First-principles data

Compound & Case & Theory & Remark & Mean length of the stretching bonds [Å] & Cartesian force constant between the bond's two atoms (along the bond) [eV/Å²] & Share of the named motion in the band [%] \\
\hline
α-cristobalite SiO$_{2}$(101) slab bearing 4.9 single silanols (≡Si-OH) per square nanometer of surface & band of the Si-O stretch of O bonded to Hf and Si (mixed with the O-C stretch of CH2 bonded to C and O; one mode per cell) at the reacting site after the step O-H* + Hf(OEt)4 → O-Hf(OEt)3* + EtOH, cell area 1.6 nm² & r2SCAN+rVV10 & the product may have lower forms & 1.593 & 28.9 & 45 \\